Cs2GeSnBr2Cl4 [I4/mmm] by r2SCAN meta-GGA => mean electron effective mass 0.12 electron masses
LiOsO3 [R-3c], biaxially strained by -0.75% in the (0001) plane by PET-OMAD-S (machine-learned potential) => volume 9.7 Å³ per atom
Li2SnF6 [P-31m] by DFT (PBE) => density 4.031 g/cm³, mean distance to the nearest neighbour 2.021 Å, lattice constant a 5.033 Å, lattice constant c 4.629 Å, mean distance from the Sn site to its 6 nearest neighbours 2.013 Å [experimental value: a = 4.95, c = 4.56 Å (α, Li2ZrF6 type, low-temperature phase)]
Mg2PdZn [P4/mmm], uniaxially strained by +0.5% along [001] by DFT (PBE) (remark: doubtful) => mean Fermi velocity 9.450 10⁵ m/s